## the second transition state in the aqueous cleavage of the Ga-O bond of Ga(OH)2(H2O)-OIn(OH)2(H2O) (a cluster model of an oxide of In, Ga, Zn or Sn, such as IGZO or ITO) by F⁻, 3 further explicit waters, etchant at 1 mol/L, a path on which the metal first binds the new group; at this point: Ga-O breaks
B3LYP-D4/C-PCM results
internuclear distance of the scissile Ga–O bond to the leaving group: 3.035 angstrom
magnitude of the imaginary frequency ν‡: 56 cm^-1

## protolytic elimination of HCl from WO(NH2)3Cl + NH3 to form WO(NH2)4 in the gas phase
r2SCAN-D4//ωB97X-D3(BJ) results
remark: the same calculation in ωB97M-V missed its lab check on activation energies; the saddle lies below the separated products
H(TS) − H(separated reactants) at 298 K on the singlet (S = 0) surface: 49.6 kJ/mol

## amorphous HfO2 surface with F at an areal density of 6.7 atoms/nm², C atom (bonded to O and 2 C; one of 2 alike) of intact adsorbed acetylacetone (enol), coverage 0.84 per nm²
r2SCAN+rVV10 results
remark: one small patch, and a learned potential made the glass; the surface is metastable, as it has a lower form
C–O bond length: 1.33 angstrom
minimum C–C bond length: 1.38 angstrom
longest C–C bond length: 1.48 angstrom
perpendicular height above the outermost heavy atom of the adsorbate-free substrate: -0.5 angstrom

## O_i in a-In-Zn-O (In:Zn = 1:3), at a site where it rests at charge 0 as a peroxide ion, with O bonded to Zn at 1.98 Å, Zn at 2.00 Å, and O bonded to Zn at 1.99 Å, In at 2.14 Å, Fermi level at the conduction band minimum, against ½O2
HSE06 results
remark: a learned potential made the glass; not checked against measurements, and a related check on crystals missed; one site in one model; includes a lasting rearrangement of the glass
charged-state formation energy (q = -2): -0.27 eV

## zinc-blende InP [F-43m, #216], calcium interstitial defect, in the lowest form on its migration path
PBEsol results
remark: a rival form or path lies close; the same calculation in r2SCAN missed its lab check
triply degenerate eigenvalue of the elastic dipole tensor (q = +2, EF = Ev, > 0 for dilatation of the crystal): 12.1 eV

## bare (100)-oriented germanium surface with asymmetric dimers in a primitive (2×2) pattern, C atom (bonded to H and 2 C; one of 4 alike) of intact adsorbed benzene, coverage 0.78 per nm²
HSE06 ΔSCF on r2SCAN+rVV10 geometries results
remark: not checked against measurements
core-level C 1s binding-energy shift (relative to C bonded to H and 2 C in gaseous C6H6): -1.57 eV

## cubic ordered Mg0.75Cd0.25Te [P-43m, #215], substitutional nickel impurity at the magnesium site, an ordered alloy
r2SCAN+rVV10 results
no. of unpaired electrons for defect charge +1: 3
no. of unpaired electrons for defect charge 0: 2
no. of unpaired electrons for defect charge -1: 1
local magnetic moment on the Ni atom in charge state +1, within its PAW sphere: 1.38 μB
local magnetic moment on the Ni atom in charge state 0, within its PAW sphere: 1.37 μB
local magnetic moment on the Ni atom in charge state -1, within its PAW sphere: 0.88 μB

## Pca2₁ Hf0.5Zr0.5O2 with Ge on 6.25% and Ce on 6.25% of the cation sites, stress-free, one quasi-random Hf14Zr14Ge2Ce2O64 cell, uniform polarization reversal through the tetragonal structure
r2SCAN+rVV10 results
volume per cation site (TS): 34.04 Å3
theoretical electronic band gap (at the transition state): 2.32 eV